Computed values

DFT (PBEsol) gives a neutral silicon vacancy defect (next to 1 Mo, 5 Si and 4 W) in TaWMoSi₆ (space group No. 107) (36-atom cell, from the pure elements) (remark: doubtful) a formation enthalpy of 3.15 eV.

DFT (r2SCAN) predicts that a neutral O vacancy (site 1 of 2) in Ba3Fe2O5Te (space group P4/mmm) (33-atom cell, from the pure elements) (remark: not the ground state) has a formation enthalpy of 3.26 eV.

PET-OMat-S (machine-learned potential) predicts that neutral ruthenium on the platinum site (site 3 of 3) in Ti₂RuPt₅ (space group No. 55) (32-atom cell, from the pure elements) has a formation enthalpy of 0.71 eV.

rVV10 predicts that a neutral bismuth vacancy defect (site 1 of 2) in InBi₄Se₇ (space group No. 164) (36-atom cell, from the pure elements) has a formation enthalpy of 0.89 eV.

DFT (PBEsol) predicts that neutral hydrogen at an interstitial site in Sc₈As₃Te₄S (space group No. 166) (32-atom cell, from the pure elements) has a formation enthalpy of 0.39 eV.

DFT (r2SCAN) predicts that neutral lanthanum on the gallium site (4-fold site) in La₂Ni₄InGa₃ (space group No. 115) (30-atom cell, from the pure elements) has a formation enthalpy of 1.13 eV.

DFT (PBEsol) predicts that a neutral Ir vacancy in Sc4IrZn3 (space group P4/mmm) (32-atom cell, from the pure elements) has a formation enthalpy of 2.82 eV.

DFT (r2SCAN) predicts that a neutral zinc vacancy defect (14-fold site) in YCo₂Zn₁₀ (space group No. 12) (26-atom cell, from the pure elements) has a formation enthalpy of 1.27 eV.

DFT (r2SCAN) predicts that a neutral aluminum vacancy defect in Ti₂CoAl (space group No. 139) (32-atom cell, from the pure elements) (remark: doubtful: the cells may be in different spin or electronic states, so their differences needn't come from the stated change) has a formation enthalpy of 3.89 eV.

DFT (PBEsol) predicts that a neutral cadmium vacancy defect in CdPbAs₂ (space group No. 122) (32-atom cell, from the pure elements) has a formation enthalpy of 1.82 eV.

DFT (r2SCAN) predicts that neutral aluminum on the phosphorus site (site 1 of 5) in In₄Al₂NP₅ (space group No. 6) (24-atom cell, from the pure elements) (remark: doubtful) has a formation enthalpy of 3.69 eV.

DFT (r2SCAN) predicts that a neutral gallium vacancy defect (site 1 of 3) in Ga₅AlP₂Sb₄ (space group No. 1) (24-atom cell, from the pure elements) has a formation enthalpy of 2.73 eV.

DFT (r2SCAN) gives a neutral calcium vacancy defect in Ca₂PtO₄ (space group No. 65) (28-atom cell, from the pure elements) a formation enthalpy of 8.13 eV.

r²SCAN+SOC predicts that a neutral Hg vacancy in NaBaHgBi (space group F-43m) (32-atom cell, from the pure elements) (remark: doubtful: it includes the strain energy of another functional's geometry) has a formation enthalpy of 0.40 eV.

MACE-MPA-0 (machine-learned potential) predicts that a neutral tungsten vacancy defect in TiWPt₂Si₄ (space group No. 123) (32-atom cell, from the pure elements) has a formation enthalpy of 0.64 eV.

DFT (PBEsol) predicts that a neutral lutetium vacancy defect (site 2 of 2) in Lu₂TaNbO₈ (space group No. 3) (24-atom cell, from the pure elements) has a formation enthalpy of 14.38 eV.